crystal, space group, system, functional, remark, result
VW₈, I4/mmm, "(110)-oriented surface, film thickness 19.9 Å", HSE06 hybrid DFT, doubtful, DOS within ~0.2 eV of EF 0.440 states/eV per atom
Rh₅Pd, P4/mmm, -, r2SCAN+SOC, -, DOS within ~0.2 eV of EF 1.440 states/eV per atom
Zr₄Al, I4/m, "(001)-oriented surface, film thickness 6.4 Å", HSE06 hybrid DFT, -, DOS within ~0.2 eV of EF 0.797 states/eV per atom
CoPt₂Al₄, R3̄m, "(0001)-oriented surface, film thickness 6.8 Å", HSE06 hybrid DFT, "doubtful: the average over energy may be far from the value at the Fermi level itself, and can even change the other way", DOS within ~0.2 eV of EF 0.194 states/eV per atom
NbRhNi, Amm2, -, r2SCAN+rVV10, -, DOS within ~0.2 eV of EF 0.572 states/eV per atom
Ta₄WC₅, C2/m, -, r2SCAN-L, -, DOS within ~0.2 eV of EF 0.331 states/eV per atom
Fe₂Pd₈Ag, C2/m, "(100)-oriented surface, film thickness 19.8 Å", r2SCAN meta-GGA, -, DOS within ~0.2 eV of EF 0.567 states/eV per atom; spin polarization around the Fermi energy -53.69 %
SrMg₂PtGe, I4mm, "(100)-oriented surface, film thickness 6.6 Å", GGA-PBEsol, -, DOS within ~0.2 eV of EF 0.557 states/eV per atom
Zr₂Ta₂MoC₅, Imm2, -, r2SCAN+rVV10, -, DOS within ~0.2 eV of EF 0.313 states/eV per atom
MgTi₂Ga₂, P4/mbm, "(100)-oriented surface, film thickness 10.4 Å", r2SCAN meta-GGA, -, DOS within ~0.2 eV of EF 0.801 states/eV per atom
NiCu₂Al, I4/mmm, "(100)-oriented surface, film thickness 3.5 Å", r2SCAN meta-GGA, -, DOS within ~0.2 eV of EF 0.627 states/eV per atom
YRh2B2C, I4/mmm, -, HSEsol, -, DOS within ~0.2 eV of EF 0.216 states/eV per atom
La₆IrCo, R3̄, "(101̄0)-oriented surface, film thickness 7.8 Å", r2SCAN meta-GGA, -, DOS within ~0.2 eV of EF 1.199 states/eV per atom
Mo2SiGe3, Cm, "(010) surface, 4.9 Å film", HSE06 hybrid DFT, -, DOS within ~0.2 eV of EF 0.350 states/eV per atom
BaSr2Zn, -, "(110) film, about 8 Å thick (on the ordered crystal's own axes), with La for the outermost Ba", HSE12s+SOC, -, DOS within ~0.2 eV of EF 0.989 states/eV per atom
Pt₄NiAu, P4/mmm, -, r2SCAN meta-GGA, -, DOS within ~0.2 eV of EF 0.788 states/eV per atom; largest local spin magnetic moment μ_spin 1.075 μ_B